First-principles data

At the HSE level, an As dangling bond (backed by two Ga and one Al) with added H near the interface of Al2O3 on As-terminated GaAs(001) (1.0 Å into the GaAs from interface 2, the lower As-terminated (001) face of GaAs against Al2O3) (remark: one site in one model) shows a net spin moment (charge state +2) of 0.00 μB.

At the ωB97M-V//ωB97X-D3(BJ) level, the reactant complex of the gas-phase protolysis WH2Cp2 + CH3C(O)OH → WH(CH3C(O)O)Cp2 + H2 (singlet) (remark: not checked against measurements) shows an enthalpy at 298 K relative to the separated reactants of -39.1 kJ/mol.

At the harmonic transition-state theory on rev-vdW-DF2 level, the reaction RuCp2* → Ru(cyclo[CCHCHCHCH])(Cp)* + H* on Ru(10-15) precovered with 8.9 O per nm² (1.69 nm² cell) (remark: this method missed its lab check on clean surfaces' barriers; the layer has a lower arrangement that the search missed; the layer rearranges into a higher form than its reference, and a lower one may exist; the search may have missed a lower arrangement of the layer; may be too fast, as any rise to the separated fragments isn't counted) shows a log10 of the reaction probability per collision from the gas (300 °C, if the layer doesn't block it) of 0.0.

According to PBEsol ΔSCF on r2SCAN geometries, an N atom (bonded to 6 Ti at 2.11 to 2.27 Å; bonded to the added Ti; in the electrode's outer plane) at Ti on Al's site (2.2 Å into the amorphous Al2O3 from the electrode's outer plane) in a stack of TiN(001)/a-Al2O3/TiN(001) stack with 5.2 extra O atoms per nm² (remark: atoms' shifts narrowly missed their lab check; one small model of the interface; the stack has a lower, rebuilt form) has a core-level N 1s binding energy (from the Fermi level, calibrated to one measured line) of 396.93 eV, a core-level N 1s binding-energy shift (relative to the mean line inside the electrode without the defect) of -0.57 eV, an initial-state part of the N 1s shift (relative to the mean line inside the electrode without the defect) of -0.44 eV and a final-state (screening) part of the N 1s shift (relative to the mean line inside the electrode without the defect) of -0.13 eV.

According to GGA-PBEsol, the band of the rock of GeH3 bonded to Ge (4 modes per cell) at the reacting site after the step Ge2H6(g) → GeH3* + GeH3* (at the two atoms of one dimer (bare Ge and bare Ge)) on otherwise H-terminated Ge(001)-2×1 (2.6 nm² cell) (remark: the product may have lower forms) has a harmonic wavenumber (intensity-weighted mean) of 430 cm-1.

At the PBEsol at r2SCAN's lattice level, a vacancy of Sn next to interstitial H in α-SnO (P4/nmm) (charge -1, C1 but nearly Cs symmetry, local vibrational mode: the 2nd highest of 3, a bend or wag of H across its bond to O) shows a harmonic wavenumber of 762 cm-1.

At the r2SCAN+rVV10//rev-vdW-DF2 level, MoOCl3 adsorbed on Mo(110) with an H precoverage of 10.7 nm⁻² (1.12 nm² cell) (remark: the same calculation in rev-vdW-DF2 missed its lab check on clean surfaces; it may split as it lands) shows an adsorption energy (negative if bound) of -4.73 eV.

According to DD-RSH-CAM, Mn on B's site in Al7BN8 (Cm) (an ordered alloy) (remark: less sure for a partly filled d or f shell; a charge may not be stable; the carriers may be the host's own; this method missed its lab check) has a transition level above valence band (-1/-3) of 5.81 eV and a transition level below conduction band (-1/-3) of 0.08 eV.

According to r2SCAN+rVV10, a surface Si atom (bonded to 3 C, and to O of the adsorbate; level with the adsorbate-free surface's top heavy atom) beside intact adsorbed acetic acid on bare 4H-polytype SiC(11-20) (coverage 0.93 per nm²) (remark: at best metastable, as a reacted form is lower) has a shortest bond length Si-C of 1.81 Å, a longest bond length Si-C of 1.93 Å and a bond length Si-O (to the adsorbate) of 1.69 Å.

According to r2SCAN+rVV10, the reaction Si-C + HBr → Si-Br + H-C of one molecule with one Si-C bond in organosilicate glass (SiCOH) with CH2 as a quarter of its bridges (modelled as Si32C16O48H32) (at one 1.85 Å bond picked as typical, with the attacked Si bonded to 2 O and 2 C, and the leaving C to 2 H and 2 Si at angles of 109°, 109° and 110° to the bond, with the molecule beside it, before it reacts) (remark: the glass is a bond-switching model) has a distance from the attacked Si to the leaving C of 1.85 Å, a distance from the attacked Si to the molecule's Br of 3.68 Å, a distance from the molecule's Br to the transferred H of 1.43 Å and a distance from the leaving C to the transferred H of 2.66 Å.

According to TASK, an O vacancy plus N close to the interface between monoclinic-phase HfO2(001) and amorphous SiO2 (1.5 Å into the monoclinic HfO2 from interface 1) (remark: one site in one model; shallow levels aren't counted; the defect moves or rebonds away from this site; includes a wider rearrangement of the stack; a more oxidized form may be more stable) has a stable charge with the Fermi level at the VBM of monoclinic HfO2 of 5 e and a stable charge with the Fermi level at the CBM of monoclinic HfO2 of -1 e.

At the rev-vdW-DF2//r2SCAN+rVV10 level, the reaction Hf(CH3COO)* + Cl* + CH3COOH(g) → Hf(CH3COO)2* + HCl(g) at a top Hf atom (originally bonded to 4 O and 3 Cl) on chlorinated monoclinic HfO2(-111), with 9.2 Cl per nm² (1.31 nm² cell) (remark: not checked against measurements; includes the strain of a crowded layer; may include a rearrangement of the surface) shows a reaction energy of the ligand's uptake of -0.48 eV.

According to HSE06-D3(BJ)//r2SCAN+rVV10 with a CCSD(T) cluster correction, the etch step (*N)2(*NH)SiH + H2O(g) → (*N)(*NH)SiH(OH) + *NH (H2O breaking the Si-N back bond (to *N)) on β-Si3N4(0001) with 6.0 Si-H and 6.0 NH per nm² (1.50 nm² cell) (remark: r2SCAN+rVV10 missed its lab check on barriers) has an activation barrier (from the adsorbed state) of 1.58 eV, a transition-state energy (relative to the separated reactants) of 1.22 eV, a reverse barrier of 0.56 eV and an overall barrier (largest rise from any state to a later one) of 1.58 eV.

At the PBE0-D3(BJ)//ωB97X-D3(BJ) level, the product complex of the gas-phase abstraction Cu(acac)2 + NH2 → Cu(CH3C(O)CHC(CH2)O)(acac) + NH3 (triplet; acac: acetylacetonate) (remark: not checked against measurements) shows an enthalpy at 298 K relative to the separated reactants of -86.3 kJ/mol.

At the r2SCAN on HSE06 geometries level, an Os_In center in c-indium oxide (charge +1, spin 1, on the In site with 6 O at a mean 2.18 Å, about Ci symmetry, nucleus: In with 6 O at 2.11 to 2.22 Å, 3.83 Å from the atom with the most spin, mean of 2 alike) (remark: rough, as it's sensitive to the k-mesh; the isotropic part lacks core polarization) shows an isotropic ¹¹⁵In hyperfine coupling a of 31.5 MHz and an axial ¹¹⁵In hyperfine coupling b (A∥ = a + 2b) of 1.38 MHz.

According to r2SCAN+rVV10, one H2 molecule in glassy CaMgSi2O6 (at one cell's bottleneck, in a ring of 4 Ca, 1 Mg, 1 Si and 6 O atoms, centred 1.93 Å from the nearest atom of the undisturbed glass, closest contact H to O 2.01 Å) (remark: a learned potential made the glass) has a length of the hop over the barrier of 5.0 Å, a largest net move of an atom of the glass in the hop over the barrier of 0.2 Å, a barrier of that single hop from its shallower side (at coarser settings) of 0.73 eV and a barrier of that single hop from its deeper side (at coarser settings) of 0.79 eV.

At the r2SCAN on r2SCAN+rVV10 geometries level, a C atom (bonded to 2 O, and to O and Zr of the surface) of intact adsorbed CO2 on surface-hydroxylated m-ZrO2(-111) (4.5 OH_br/nm²) (coverage 0.75 per nm²) (remark: a bond of the surface opens) shows a Bader charge of C (ground state) of 2.27 e.

According to DD-PBE0 on HSE06 geometries, In on Si's site next to interstitial Co in diamond cubic Si (Fd-3m) (charge 0, spin 1, about C3v symmetry, nucleus: Si with 4 Si at 2.35 to 2.36 Å, 4.52 Å from the atom with the most spin, mean of 3 alike) has a net spin on the atom (in its Voronoi cell) of 0.007 electrons.

According to r2SCAN with a full core hole, an O atom (neighbours Ga at 1.80 Å (which has 4 O), Ga at 1.89 Å (3 O), Zn at 1.94 Å (4 O); 3.0 Å from the defect) at an O vacancy (charge 0; the missing O was bonded to 1 In, 1 Ga and 1 Zn; nearest metals Zn at 1.5 Å, Ga at 1.7 Å, In at 2.5 Å, In at 3.1 Å and Ga at 3.4 Å) in amorphous In-Ga-Zn-O (In:Ga:Zn = 3:2:1) (remark: such values missed their lab check; a learned potential made the glass) has a shift of the onset of the O K-edge absorption (relative to the same atom without the defect) of -0.46 eV and a shift of the centroid of the O K-edge absorption (relative to the same atom without the defect) of 0.08 eV.

At the r2SCAN+rVV10 level, the reaction O-Sn(iPr)(NMe2)2* + H2O → O-Sn(iPr)(NMe2)(OH)* + HNMe2 (co-reactant's ligand exchange; following O-H* + Sn(iPr)(NMe2)3 → O-Sn(iPr)(NMe2)2* + HNMe2; the grafted Sn is bonded to one O of the surface) on (101) surface of α-cristobalite SiO2 with 4.9 Q³ silanols per nm² (1.63 nm² cell) (remark: this method missed its lab check on barriers) shows an activation barrier (from the adsorbed state) of 0.08 eV, a transition-state energy (relative to the separated reactants) of -0.63 eV, a reverse barrier (from the adsorbed products) of 0.24 eV and an overall barrier (largest rise from any state to a later one, desorption included) of 0.74 eV.

According to ωB97M-V//ωB97X-D3(BJ), the gas-phase oxidative addition of SiHCl3 to RhH(CO)3 to form RhH2(SiCl3)(CO)3 has a Eckart tunneling factor at the highest transition state (100 °C) of 1, a Eckart tunneling factor at the highest transition state (200 °C) of 1, a Eckart tunneling factor at the highest transition state (300 °C) of 1 and a Eckart tunneling factor at the highest transition state (400 °C) of 1.

According to RPBE//rev-vdW-DF2, the reaction Zr(CH3O)(MeCp)2(CH3)(g) + 3 Al(C2H5)3(g) → ZrAl3(s) + 2 cyclo[C(CH2)CHCHCHCH](g) + 9 C2H4(g) + CO(g) + 13/2 H2(g) + CH4(g) (remark: this method missed its lab check, putting depositions too far uphill) has an electronic reaction energy of 11.06 eV, a reaction free energy with each gas at 1 bar (200 °C) of -0.45 eV, a reaction free energy with each gas at 1 bar (300 °C) of -2.45 eV and a reaction free energy with each gas at 1 bar (400 °C) of -4.44 eV.

According to r²SCAN, a N_O-Si_Y pair in cubic yttrium oxide (Ia-3) (charge +2, C1 symmetry, atom: the defect's N, with 1 O, 1 Si and 2 Y as neighbours) has an on-site force constant (stiffest axis, with all other atoms held) of 29.3 eV/Å², an on-site force constant (middle axis, with all other atoms held) of 12.1 eV/Å² and an on-site force constant (softest axis, with all other atoms held) of 4.80 eV/Å².

At the HSE level, a La_Hf center in HZO (Pc) (net spin 2 μB at charge +1 and 1 μB at charge 0) (remark: the same atoms are lower as another defect; the host itself traps this carrier about as well) shows a transition level above valence band (+1/0) of 0.63 eV and a transition level below conduction band (+1/0) of 4.99 eV.